First-principles data

Formula; Symmetry; Case; lab value; Functional; Remark; CBM effective mass [m0]
monoclinic InS; C2/m; +1% biaxial (001) strain at constant perpendicular cell length; unstrained InS (orthorhombic, Pnnm): electron mass 0.4 m_e; r2SCAN+rVV10; -; 0.32
monoclinic GeSiN2O; Cc; biaxially strained by +1.5% in the (010) plane; -; DFT (PBEsol); -; 0.42
monoclinic Ge2ZrTiO8; P2; +1.5% biaxial (001) strain at constant perpendicular cell length; -; DFT (PBE); -; 1.85
CdHgC2S6; R-3; -; -; DFT (PBE); doubtful: the gap is so narrow that the bands may be inverted; 0.39
monoclinic AlGa2BN4; Cm; -; -; AM05; -; 0.33
monoclinic Al2ScYN4; C2; -; -; DFT (PBEsol); doubtful; 0.33
cubic Y3SiN4Br; P-43m; under +4.5% shear between [110] and [001]; -; DFT (PBE); doubtful; 1.17
Li5Cl4Br; I4/mmm; at 16 GPa; -; PBE+D3(BJ); -; 0.41
orthorhombic CrMgO4; Cmcm; uniaxial strain ∥ [001]: -1%; -; DFT (PBEsol); -; 2.71
rhombohedral Al3InO6; R3; -; -; mBJ; -; 0.42
monoclinic ZnCd3Te4; Cm; biaxially strained by +3% in the (001) plane; -; DFT (LDA); -; 0.06
orthorhombic SnTiPb2O6; Amm2; under +2.4% shear between [010] and [001]; -; TPSS; doubtful: the cells may differ in a second way, such as a distortion that only some of them made, so their differences needn't come from the stated change; 0.36